| Formula | Space group | System | Theory | Remark | Result |
|---|---|---|---|---|---|
| amorphous In-Ga-Zn oxide (In:Ga:Zn = 3:2:1) | - | O atom (bonded to 1 In and 2 Ga; to 2 In and 2 Ga without the defect; 1.96 Å from the defect) at interstitial H (charge -1; as a hydroxyl; nearest metals Zn at 2.5 Å, Ga at 2.5 Å, In at 2.7 Å, In at 2.8 Å and Ga at 3.0 Å) | r2SCAN | such values missed their lab check; a learned potential made the glass; metals trap two of the electrons, and in HSE06 such forms are almost never as stable as charge +1; the sign means little, as η is near 1 | ¹⁷O quadrupolar coupling constant C_Q -2.72 MHz; quadrupole asymmetry parameter η 0.99 |
| WC | P-6m2 | randomly placed W vacancies, 5.9 per 100 lattice sites, or 12% of the W sites | PBEsol | some light atoms bonded to each other | minimum W–W nearest-neighbor distance 2.74 angstrom; d_min(W–C) 1.97 angstrom; minimum C–C nearest-neighbor distance 1.43 angstrom |
| ruthenium silicide (RuSi) | No. 221 | 0.2 at.% Ru-rich | RPBE + transition-state theory with r2SCAN vibrations | the same calculation in r2SCAN missed its lab check on diffusion in compounds; a lower path may exist | Arrhenius activation energy of the Si net-transport diffusion coefficient (not the tracer one) at 300 °C 1.77 eV; log₁₀ of the Si diffusivity for net mass transport (not the tracer diffusivity) in cm²/s at 100 °C -27.4; log₁₀ of the Si diffusivity for net mass transport (not the tracer diffusivity) in cm²/s at 300 °C -19.0; log₁₀ of the Si diffusivity for net mass transport (not the tracer diffusivity) in cm²/s at 400 °C -16.7 |
| GeSi3 | P-4m2 | Re on Si's site, an ordered alloy, on the 1c site with 4 Si neighbours at a mean 2.36 Å | r2SCAN | - | shortest Re–Si separation, defect charge 0 2.37 angstrom; Δr(Re) from the lattice site, q = 0 0.03 angstrom |
| beta-Ga2O3 | C2/m | N on O's site next to N on O's site, in its lowest form at each charge | HSE06 | not checked against measurements | relaxation volume of the defect with charge 0 2.4 Å³; rate of change of formation energy with (001) in-plane biaxial tensile strain at charge 0 -188 meV/%; strain coefficient of the formation energy for uniaxial stress along [100], tension positive, charge state q = 0 -86 meV/% |
| sphalerite-type CdTe | - | Zn incorporated on the Cd sublattice, charge q = 0, n_def = 1×10²⁰ cm⁻³ | HSE06 (partly with r2SCAN force constants) + T-matrix and Boltzmann transport | the same calculation in r2SCAN missed its lab check; a lower structure may have been missed; this charge state may not be the stable one | lattice thermal conductivity κ_L at 200 K 9.60 W m⁻¹ K⁻¹; lattice thermal conductivity κ_L at 400 K 4.37 W m⁻¹ K⁻¹; lattice thermal conductivity κ_L at 600 K 2.66 W m⁻¹ K⁻¹ |
| amorphous mixed oxide of indium, gallium and zinc in the atomic proportions 10:1:1 | - | In atom (bonded to 5 O; 2.55 Å from the defect) at interstitial H (charge -1; as a hydroxyl; nearest metals In at 2.5 Å, In at 2.6 Å, In at 2.8 Å, In at 2.8 Å and Zn at 3.4 Å) | LAK on r2SCAN geometries | such values missed their lab check, which had only other elements; a learned potential made the glass; it may ionize in a larger cell; metals trap two of the electrons, and in HSE06 such forms are almost never as stable as charge +1 | ¹¹⁵In quadrupole coupling C_Q (eQV_zz/h) 132 MHz |
| Ge-doped tetragonal Hf0.5Zr0.5O2 (P42/nmc) with 6.25% of the cation sites substituted | - | 0% biaxial strain relative to the polar phase's (001) plane, lowest-energy orientation for this phase, one Hf15Zr15Ge2O64 SQS cell | r2SCAN | not checked against measurements; the tetragonal cell is distorted, and is tetragonal only on average | computed energy gap (counting any defect levels) 4.8 eV |
| tantalum nitride (TaN) | No. 187 | one H atom captured by the N monovacancy, H neighboring 6 Ta and 2 N, vacancy creation included, reference states: H2(g) for added H, elemental nitrogen for removed N | r2SCAN+rVV10 on rescaled r2SCAN geometries | not checked against measurements | solution energy E_sol excluding zero-point energy 5.74 eV; heat of solution with the ZPE correction calculated in r2SCAN 5.71 eV |
| Al0.25Ga0.75N coherently strained to GaN(0001) | - | interface 1: Al0.25Ga0.75N/GaN(0001), Ga-face GaN | HSE06 | the alloy is an ordered stand-in; not checked against measurements | conduction band offset (CBM of Al0.25Ga0.75N less that of GaN) 0.29 eV |
| amorphous mixed oxide of indium, gallium and zinc in the atomic proportions 1:3:2 | - | O atom (bonded to 2 In and 2 Ga; 2.34 Å from the defect) at an O vacancy holding one H (charge +1; as H on metal; the missing O was bonded to 1 In, 1 Ga and 2 Zn; nearest metals Ga at 1.7 Å, Zn at 2.1 Å, Zn at 2.3 Å, In at 2.8 Å and Ga at 3.5 Å) | r2SCAN | not checked against measurements; a learned potential made the glass; without the cell's charged background, about 0.2 eV higher per unit of positive charge; with the core hole its sign may differ | initial-state contribution to the O 1s binding energy shift from the average over O atoms in the defect-free film 0.63 eV; initial-state O 1s core-level binding energy shift relative to the same atom in the defect-free structure 0.23 eV |
| bare Cu(111) | - | C atom (bonded to 3 H and N) of intact adsorbed MeNHNH2, coverage 1.14 per nm² | r2SCAN on r2SCAN+rVV10 geometries | - | ground-state partial charge on C from Bader analysis 0.31 e |